Within DD-RSH-CAM, F substituting for P in cubic InAl3P4 (space group No. 215) (chemically ordered alloy) is found to have a distance from the F atom to its nearest neighbour, Al (charge +2) of 1.91 Å, a displacement of the F atom from the lattice site (charge +2) of 0.85 Å, a distance from the F atom to its nearest neighbour, Al (charge 0) of 1.87 Å and a displacement of the F atom from the lattice site (charge 0) of 1.25 Å.